Crystal  Space group  System  Theory  Remark  Result
one adsorbed C atom on the bare (110) surface of NiAl  -  -  rev-vdW-DF2  not checked against measurements  adsorption energy from the free atom (negative if bound) -6.722 eV
Al diffusion along the Σ11 (113)[1-10] symmetric tilt grain boundary in bcc Mo  -  -  GGA-PBEsol  the same calculation in r2SCAN missed its lab check  energy of the substitutional Al above the most stable state of Al there 0.00 eV; energy of the pair of substitutional Al and a vacancy on Mo sites above the most stable state of Al there 1.24 eV; energy of the Al interstitial or interstitialcy above the most stable state of Al there 0.97 eV
Mo at the coincidence interface of Ir(111) with β-Si3N4(0001)  -  substituting for Ir 3.2 Å from the interface plane, one solute atom per 1.60 nm², matched at 25:3 surface cells, rotated by 30°, Si3N4 strained by 3.2% and 3.2%  r²SCAN  not checked against measurements; an idealized interface, with no sites tried inside the Si3N4  segregation energy from a substitutional site in bulk Ir (negative if bound) -0.28 eV
Ru  P63/mmc  Al-P pair (Al on Ru's site and P on Ru's site), 96-site supercell, 4.61 Å apart, on lattice sites 4.69 Å apart, sharing 2 host neighbours  r²SCAN  this method missed its lab check on indium's pairs in Cu and Ag; the interaction reaches far, so further shells and periodic images may matter  binding energy (positive if they attract) 0.056 eV
α-cristobalite SiO2(101) with 4.9 single silanols per nm²  -  band of the bend of OH bonded to Si (the highest in wavenumber of 3 such; one mode per cell) at the reacting site after the step O-H* + RuCpEt(CO)2 → O-Ru(C5H5)(CO)2* + C2H6, 1.6 nm² cell  GGA-PBEsol  not checked against measurements; the product may have lower forms  infrared intensity (per cell, field normal to the surface) 51 km/mol
cubic yttrium oxide  Ia-3, no. 206  complex formed by oxygen-site fluorine and oxygen-site nitrogen (FO–NO), q = 0  r²SCAN  such values missed their lab check  initial-state O 1s binding-energy shift from the perfect crystal (one atom 4.2 Å from the defect's centre) 0.14 eV; initial-state O 1s binding-energy shift from the perfect crystal (one atom 4.4 Å from the defect's centre) -0.13 eV; initial-state O 1s binding-energy shift from the perfect crystal (one atom 5.3 Å from the defect's centre) 0.21 eV; initial-state O 1s binding-energy shift from the perfect crystal (one atom 5.5 Å from the defect's centre) 0.18 eV
a free-standing (0001) film of 7 cation layers cut from α (corundum, R-3c) Al2O3  -  indexed on a 4.8 × 4.8 × 13.0 Å cell, 2×2 cell, bare, doped with 1 In for Al per 78 Å² cell, dopants in the second cation layer  PBEsol on r²SCAN+rVV10 geometries  not checked against measurements  solution energy (taking up bixbyite In2O3 and giving off corundum) 1.312 eV per In; change on doping in the vacuum-level step (face near the dopants minus far face) -0.11 eV
a Ge dangling bond (backed by three Ge) with added OH near the interface of HfO2 on Ge(001)  -  0.6 Å into the Ge from interface 2, the lower (001) face of Ge against HfO2  r²SCAN  one site in one model; the site was built around H, so may be tight; a lower structure may be missing; the passivant also bonds to other atoms; not checked against measurements  binding energy (positive if bound) relative to a free OH radical (charge -1 before and after) 2.75 eV
the reaction Rh(CH2CHCH2)* + H* → Rh* + CH3CHCH2* on Rh(100)  -  -  RPBE//rev-vdW-DF2  the saddle is only one stage's, and another may be higher; DFT didn't follow the whole path  activation barrier from the separately adsorbed reactants 0.56 eV
fluorinated wurtzite ZnO(10-10), with 11.9 F per nm²  -  Cl atom (in AlCl2; bonded to Al; Cl-Al 2.16 Å) of reacted AlCl3 (split into AlCl2 (on F and O) and Cl (on Zn)), coverage 0.75 per nm²  r²SCAN ΔSCF on r²SCAN+rVV10 geometries  not checked against measurements; the surface is metastable, as it has a lower form; other products may be lower  core-level Cl 2p3/2 binding-energy shift (relative to Cl bonded to Al in gaseous AlCl3) -0.89 eV; initial-state part of the Cl 2p3/2 shift (relative to Cl bonded to Al in gaseous AlCl3) 0.49 eV; final-state (screening) part of the Cl 2p3/2 shift (relative to Cl bonded to Al in gaseous AlCl3) -1.38 eV
amorphous In-Ga-Zn oxide (In:Ga:Zn = 1:1:2)  -  metal with a share of the trapped electrons at an O vacancy holding one H (charge -1; with two electrons trapped on metals)  r²SCAN ΔSCF  not checked against measurements; a learned potential made the glass; some sites may ionize in a larger cell; some sites include a lasting rearrangement of the glass; most sites are probably less stable than at charge +1  scatter (1σ) of the core-level Ga 2p binding-energy shift (over 12 sites where that is Ga) 0.24 eV; scatter (1σ) of the core-level In 3d binding-energy shift (over 23 sites where that is In) 0.25 eV
In₂O₃ in the amorphous phase  -  H atom (neighbours In at 1.75 Å (which has 4 O); nearest O at 2.56 and 2.69 Å) at an O vacancy with one H 2.8 Å away (charge -1; as H on metal; the missing O was bonded to 4 In; the metals nearest to the vacant site are In at 1.8 Å, In at 2.1 Å, In at 2.1 Å, In at 2.6 Å and In at 3.7 Å)  r²SCAN  such values missed their lab check, which had only other elements; a learned potential made the glass; it may ionize in a larger cell; metals trap two of the electrons, and in HSE06 such forms are almost never as stable as charge +1  quadrupole coupling C_Q of ²H 0.054 MHz; field-gradient asymmetry η 0.10
t-HfO₂ (110) slab in vacuum (P42/nmc, 6 cation layers)  -  NH₃ adsorbed on both surfaces at 1 per 26 Å² each, indexed to lattice parameters 3.6, 3.6 and 5.2 Å  HSE06 on r²SCAN+rVV10 geometries  not checked against measurements; it may have no barrier to the lower form; only metastable  surface energy (mean of both faces, relative to the crystal and free NH3 at 0 K) 1.21 J/m²; energy relative to the bulk monoclinic (P21/c) phase and free NH3 at 0 K 481.6 meV per cation
shorted MIM capacitor with a wurtzite AlN(0001) dielectric and Al(111) electrodes  -  8 cation planes thick, fcc Al strained to fit the film, abrupt single-domain model, polarized from bottom to top, with one N vacancy in the layer of cation plane 2 from the bottom, one per 58 Å², neutral cell, planes counted from the interface that the polarization points away from  r²SCAN+rVV10  not checked against measurements; an electrode reconstructed  defect-induced band shift relative to the Fermi level in cation plane 7 -0.15 eV; defect-induced band shift relative to the Fermi level in cation plane 8 -0.04 eV
bare C54-TiSi2(001)  -  C atom (bonded to 3 H and Si; one of 3 alike) of intact adsorbed SiMe3(OMe), coverage 0.64 per nm²  PBEsol ΔSCF on r²SCAN+rVV10 geometries  its lab check passed, but had no case like this; the thin slab distorts; the surface is metastable, as it has a lower form; at best metastable, as a reacted form is lower; a bond of the surface opens; the hole is probably overscreened in this small cell  core-level C 1s binding energy (from the Fermi level, calibrated to one measured line) 284.89 eV
NH₂OH + Ge(OH)₃(GeH₃) → Ge(OH)₃(ONH₂) + GeH₄ (in water)  -  1 molar in pure water, molecules treated as undissociated, explicit solvent omitted  r²SCAN-D4/SMD//B3LYP-D4  checked against only a few measurements  Gibbs energy of reaction at 25 °C 2.9 kJ/mol
pristine (0001) facet of Re  -  ordered monolayer of the thiol C4H10S (R-SH → RS* + ½ H2, R = butyl), 3.81 molecules/nm², 1 per cell  optB88-vdW on rev-vdW-DF2 geometries  not checked against measurements  reaction energy per molecule (from the uncoated surface and the gas, negative if favourable) -2.26 eV
elementary step SiHI₂* → SiI₂* + H* on the Si termination of Mo₃Si(110) at 14.8 nm⁻² N precoverage  -  simulation cell of 1.35 nm² in the surface plane  optB88-vdW//rev-vdW-DF2  the same calculation in rev-vdW-DF2 missed its lab check on clean surfaces' barriers; the surface itself rearranges; the layer rearranges into a lower form than its reference; the layer has a lower arrangement that the search missed; counts from the reactant's rearranged layer; the top may be too high, as its layer is in a higher form than the reactant's; may include a further rebuilding of the surface; the products may have a lower form, or attract; the top lies below the separated reactants or products  reverse activation barrier from the separately adsorbed products -0.29 eV
the gas-phase dissociation Co(CO)3(NO) → Co(CO)2(NO) + CO  -  -  CCSD(T)//ωB97X-D3(BJ)  not checked against measurements; some of this molecule's thresholds have a large triples correction  bond dissociation energy at 0 K 1.75 eV
m-zirconia  -  zirconium-site silicon (SiZr), charge-neutral defect, Si displaced from the lattice site after relaxation  HSE06  -  distance from Si to O (the nearest O among the neighbors of Si and of its starting site) 1.64 Å; stretching force constant between Si and O (the nearest O among the neighbors of Si and of its starting site) 20.0 eV/Å²; distance from Si to O (the 2nd nearest O among the neighbors of Si and of its starting site) 1.65 Å; stretching force constant between Si and O (the 2nd nearest O among the neighbors of Si and of its starting site) 18.7 eV/Å²; distance from Si to O (the 3rd nearest O among the neighbors of Si and of its starting site) 1.68 Å; stretching force constant between Si and O (the 3rd nearest O among the neighbors of Si and of its starting site) 14.5 eV/Å²
Ga dangling bond (backed by two As and one O) with Si in place of the Ga near the interface of Al2O3 on Ga-terminated GaAs(001)  -  in GaAs, 0.5 Å from the lower cation-terminated GaAs(001)/Al₂O₃ interface (no. 2)  HSE06  one site in one model; one charge is only metastable; includes a wider rearrangement of the stack; this method missed its lab check  transition level above valence band of GaAs (0/-1) 2.39 eV; transition level above valence band of GaAs (-1/-2) 1.34 eV
non-crystalline Ga-Zn oxide of metal composition Ga:Zn = 1:5  -  Zn atom (bonded to 4 O; 2.77 Å from the defect) at interstitial H (charge -1; as H on metal; nearest metals Zn at 1.7 Å, Zn at 1.7 Å, Zn at 2.2 Å, Zn at 2.8 Å and Zn at 3.4 Å)  LAK on r²SCAN geometries  such values missed their lab check; a learned potential made the glass; usually not the lowest form at this charge  quadrupole coupling C_Q of ⁶⁷Zn 14.1 MHz
•N≡Si2Ga dangling bond with an added F, near the interface of Si₃N₄ on polar-face GaN  -  a-Si₃N₄/GaN(0001) Ga-face, interface 1, 1.1 Å into the a-Si₃N₄  HSE06  one site in one model; the site was built around H, so may be tight; a lower structure may be missing; the passivant doesn't stay bonded at the defect; the defect moves or rebonds away from this site; not checked against measurements  binding energy (positive if bound) relative to interstitial F 4.7 Å into the amorphous Si3N4 (Fermi level at mid-gap of GaN) -0.60 eV; binding energy (positive if bound) relative to interstitial F 4.7 Å into the amorphous Si3N4 (Fermi level at the CBM of GaN) -0.65 eV
Au  Fm-3m  free-standing 1.19 nm thick (111) film, 5 atomic layers, with 6.8 H atoms/nm² adsorbed in an ordered layer on the top face, 300 K, current along [10-1], by projection on atomic spheres  r²SCAN  the adsorbed layer is unstable against desorbing as molecules  share of the ballistic conductance (on the adsorbed H) 1.0 %; share of the ballistic conductance (layer 1 from the top) 18.7 %; share of the ballistic conductance (layer 2 from the top) 19.4 %; share of the ballistic conductance (layer 3 from the top) 19.8 %; share of the ballistic conductance (layer 4 from the top) 19.7 %; share of the ballistic conductance (layer 5 from the top) 21.5 %